Calculated properties

## ScTaP2 [P4/mmm], constrained to the ScZrP2 lattice
HSE results
calculated energy band gap: 0.00 eV

## Cd4HgS2Se3 [R3m]
DD-r²SCANH results
calculated energy band gap: 1.18 eV

## BaMg4La [F-43m]
HSE12 results
calculated energy band gap: 0.00 eV

## Cu2TeBr6 [R-3], +2.4% uniaxial strain along [1-100]
M05 results
calculated energy band gap: 3.48 eV